Calculated properties

Compound; Case; Theory; Remark; Average initial-state O 1s core-level binding energy shift relative to the same atoms in the defect-free structure [eV]
amorphous InGaZnO4 of low density (5.24 g/cm³); "10 O atoms (those within 4 Å of the defect) at an O vacancy (charge 0; the missing O was bonded to 2 In and 2 Zn; nearest metals In at 1.8 Å, In at 2.2 Å, Zn at 2.5 Å and Zn at 2.6 Å)"; DFT (r2SCAN); "not checked against measurements; a learned potential made the glass"; -0.18